| Formula | Space group | System | expt. | Method | Remark | Calculated energy gap [eV] |
|---|---|---|---|---|---|---|
| SnWO5 | Pm, No. 6 | under +3% shear between [001] and [010] | - | HSE06@PBE | doubtful: the cells may differ in a second way, such as a distortion that only some of them made, so their differences needn't come from the stated change | 2.43 |
| Zr4H5 | P-42m | - | - | PBEsol | - | 0.00 |
| GeSi2N4 | Pm | +3% biaxial strain in the (001) plane, other dimensions held | - | HSE06@PBE | - | 4.26 |
| SnCSi2O8 | P3m1, No. 156 | under 3 GPa pressure | - | HSE06@PBE | - | 4.92 |
| Al2GeSiO7 | Cm, No. 8 | - | - | LDA | - | 3.41 |
| cryolite-type Na3ScCl6 | - | - | - | HSE06 | - | 5.66 |
| MoO3 | - | sheet | - | GLLB-SC | - | 3.54 |
| BeZn3Te4 | P3m1 | +5.4% shear strain between [1-100] and [0001] | - | LDA | - | 1.57 |
| ordered ReS1.5Se0.5 | P3m1, No. 156 | - | - | optB88-vdW | - | 0.00 |
| smithsonite (zinc carbonate) | R-3c, No. 167 | biaxially strained by -3% in the (10-10) plane | - | HSE06@PBE | - | 5.79 |
| CaSn3Se2S2 | P4/mmm, No. 123 | biaxially strained by -2% in the (001) plane | - | PBEsol | - | 0.00 |
| cubic sodium tantalate | Pm-3m, No. 221 | under uniaxial strain of +3% in the [001] direction, other dimensions fixed | unstrained NaTaO3 (perovskite): band gap = 4.0 eV (approximate value) | PBE+SOC | - | 2.00 |